Simulation summary

- orthorhombic HfAu3 (Pmmn), in the setting with a < b: LAK (remark: not checked against measurements) Fermi surface area (both spin channels included) 21.8 Å⁻², Fermi velocity averaged over the Fermi surface 6.68 ×10⁵ m/s, g(EF), electronic density of states per atom at the Fermi level 0.388 states/(eV atom)
- rutile SnO2, N substituting for O neighboring Nb substituting for Sn, most stable configuration of each charge state: HSE06 (remark: the pair may not be bound; the supercell may bias an open shell's anisotropy; not checked against measurements) ΔE^f (q = +1, EF = Ev, hydrostatic, ΔV/V0 = -1.5%) 19 meV, ΔE^f (q = +1, EF = Ev, hydrostatic, ΔV/V0 = +1.5%) -19 meV, formation energy at -2% (001) biaxial strain relative to the unstrained crystal, charge state +1, Fermi level at the valence band maximum 87 meV, formation energy at +2% (001) biaxial strain relative to the unstrained crystal, charge state +1, Fermi level at the valence band maximum -93 meV, change in defect formation energy at -1% strain under uniaxial stress along [100], charge state +1, Fermi level at the VBM 6 meV, change in defect formation energy at +1% strain under uniaxial stress along [100], charge state +1, Fermi level at the VBM -12 meV
- pristine m-HfO2(001), ordered monolayer of the carboxylic acid C12H22O2 (R-COOH → RCOO* + H*, R = undec-10-enyl, H* on a surface anion): BEEF-vdW on rev-vdW-DF2 geometries (remark: this kind of calculation missed its lab check; at one density or more, includes a rearrangement of the surface) grafting density that minimizes the energy per molecule (candidates 2.53 and 3.79) 2.53 molecules/nm²
- amorphous InGaO_x (In/Ga = 1/5), O atom (bonded to 1 In and 2 Ga at 1.80 to 2.34 Å), melt-quench model no. 3, without defects: r2SCAN with semicore states (remark: such values missed their lab check; a learned potential made the glass) ¹⁷O QCC (C_Q) 6.21 MHz